Q: What does r2SCAN+rVV10 give for a free-standing (111) film of 5 cation layers cut from polar orthorhombic (Pca21) Hf0.5Zr0.5O2 (polar axis c, Hf and Zr in alternate planes, with 1 × (Cl⁻ added on the positive face and H⁺ added on the negative face) per 45 Å² cell) (remark: not checked against measurements)?
A: The cation layer 1–2 spacing (numbering from the +P face) is 2.952 Å, the cation layer 2–3 spacing (numbering from the +P face) is 2.944 Å, the cation layer 3–4 spacing (numbering from the +P face) is 2.951 Å and the cation layer 4–5 spacing (numbering from the +P face) is 2.937 Å.

Q: What does B2GP-PLYP-D3(BJ)//ωB97X-D3(BJ) give for the gas-phase dissociation BClBr → BBr + Cl (remark: not checked against measurements)?
A: The BDE at 0 K is 3.62 eV.

Q: What does LAK on r2SCAN geometries give for an O atom (bonded to 3 Ga; 2.48 Å from the defect) at interstitial H (charge -1; as H on metal; nearest metals Ga at 1.6 Å, Ga at 1.7 Å, Ga at 2.5 Å, Ga at 2.6 Å and Ga at 3.2 Å) in amorphous-phase Ga$_2$O$_3$ (remark: such values missed their lab check; a learned potential made the glass; usually not the lowest form at this charge)?
A: The C_Q(¹⁷O) is 4.78 MHz.

Task: estimate the PBE0-D3(BJ)//ωB97X-D3(BJ) result for the GeH$_3$⁺ + BCl$_2$ + 2e⁻ fragmentation channel of gas-phase B(GeH$_3$)Cl$_2$ under electron impact (remark: not checked against measurements).
Answer: thermochemical reaction threshold ΔE(0 K) 11.38 eV

Q: What does r2SCAN meta-GGA give for Mo substituting for Zr (MoZr) in monoclinic zirconium(IV) oxide (spin state with total moment 2 μB for defect charge 0 and 3 μB for defect charge -1) (remark: such values missed their lab check)?
A: The Franck–Condon energy E$_{FC}$ in final charge state 0, from the ground-state geometry of initial charge state -1 is 1.19 eV, the Huang–Rhys factor S for relaxation in charge state 0 from the geometry of charge state -1 is 28, the effective phonon frequency ħΩ for charge state 0 in the 0/-1 configuration coordinate diagram is 37 meV and the effective phonon frequency ħΩ for charge state -1 in the 0/-1 configuration coordinate diagram is 29 meV.

Task: estimate the DFT (PBEsol) result for interstitial As ($\mathrm{As_{i}}$) diffusion in wurtzite beryllium monoxide (path: the lowest for long-range travel, charge -1) (remark: a rival form or path lies close; not checked against measurements).
Answer: migration volume (positive if pressure raises the barrier) 0.9 Å³, slope of migration energy vs. tensile biaxial strain in the (001) plane -16 meV/%, minimum strain derivative of the migration barrier over orientations, uniaxial stress along [100] (tensile strain positive) -37 meV/% and highest change in migration barrier per unit tensile strain over all orientations, uniaxial stress along [100] 13 meV/%

Q: What does r2SCAN meta-GGA give for an O atom (neighbours Ga at 2.04 Å (which has 5 O), In at 2.08 Å (5 O), Zn at 2.17 Å (5 O), In at 2.21 Å (5 O); 3.84 Å from the defect) at an O vacancy holding one H (charge +1; as H on metal; the missing O was bonded to 2 In and 1 Ga; nearest metals Ga at 1.9 Å, In at 2.3 Å, In at 2.6 Å, Zn at 2.8 Å and In at 3.1 Å) in amorphous InGaZnO4 (cooled at 270 K/ps) (remark: such values missed their lab check; a learned potential made the glass)?
A: The C_Q(¹⁷O) is -2.11 MHz and the EFG asymmetry parameter η is 0.79.

Q: What does binary-encounter-Bethe (BEB) theory on Hartree-Fock orbitals with an ωB97M-V threshold give for gaseous BCl2(AsH3) (name: (arsine)dichloroboron) (remark: not checked against measurements)?
A: The maximum total electron-impact ionization cross section is 13.5 Å² and the E(σ$_{max}$) for electron-impact ionization is 64 eV.